DFT results

At the optPBE-vdW level, CaNiGa2 (Cmcm) shows a density of states within about 0.2 eV of the Fermi level of 0.468 states/eV per atom.
At the DFT-r2SCAN level, a Cd-on-Al substitution (CdAl) (site 1 of 3) in orthorhombic MnAl₆ (1 in 36) shows a lattice constant a of 7.501 Å, a lattice constant b of 6.395 Å, a lattice constant c of 8.820 Å, a mean distance from the doped site to its 11 nearest neighbours of 2.801 Å and a change in volume per atom of 1.103 %.
According to DFT-PBEsol, trigonal BaVAsO₆ (P312) has a mean electron effective mass of 0.97 m_e.
According to DFT-r2SCAN, tetragonal IrRh₂Ni₂Al₅ (P4/mmm) has a lattice constant a of 2.949 Å, a lattice constant c of 14.59 Å, a density of 8.506 g/cm³, a mean distance to the nearest neighbour of 2.529 Å and a shortest distance between two atoms of 2.494 Å.
At the DFT-PBEsol level, a (101̄0)-oriented surface of hexagonal Sc₂TiZn₆ (P6/mmm) (6.4 Å film) shows a surface energy of 1.67 J/m2.
At the DFT-HSE06 level, tetragonal CsBrF (I4/mmm) shows a volume of 31.7 Å³/atom.
At the PBEsol+D3(BJ) level, a (112̄0)-oriented surface of trigonal RbGeSbBr₆ (P312) (7.2 Å film) shows a calculated smallest direct gap of 2.563 eV.
According to DFT-r2SCAN, a (100)-oriented surface of monoclinic Ca₂Ni₂Ga₃ (C2/m) (8.9 Å film) has a mean distance to the nearest neighbour of 2.501 Å, a distance between the film's outermost nuclei of 7.170 Å and a shortest distance between two atoms of 2.378 Å.
According to DFT-PBEsol, a neutral La antisite on the Tl site (LaTl) (site 1 of 2) in monoclinic LaScTl₂Se₄ (P2/m) (32-atom cell) (remark: doubtful) has a net spin moment of the cell of 0.479 μB and a largest spin moment on one atom of 0.069 μB.
According to DFT-r2SCAN, a (112̄0)-oriented surface of trigonal HfZrNb₂N₄ (P3m1) (7.6 Å film) has a mean distance to the nearest neighbour of 2.126 Å, a distance between the film's outermost nuclei of 6.239 Å and a shortest distance between two atoms of 1.986 Å.
At the mBEEF level, tetragonal Co₂Pt₃ (I4/mmm) shows a net magnetic moment of 1.03 μB/atom.
At the DFT-HSE06 level, a Pb-on-Al substitution (PbAl) (site 1 of 5) in monoclinic In₂Al₅As₆Sb (Cm) (1 in 10) shows a calculated widest gap near the Fermi level of 0.598 eV and a calculated gap between filled and empty levels of 0.000 eV.